We ran r2SCAN+rVV10 on SrAl2I8 (space group P2/c) and found that its density is 4.13 g cm⁻³ and its crystal binding energy relative to isolated atoms is 3.00 eV/atom.

When Na2Nb4O11 (space group P1) is calculated with r2SCAN meta-GGA, the density is 4.52 g cm⁻³ and the crystal binding energy relative to isolated atoms is 6.26 eV/atom. Experiment gives Na2Nb4O11 (C2/c) a density of 4.75 g/cm³ (directly measured density).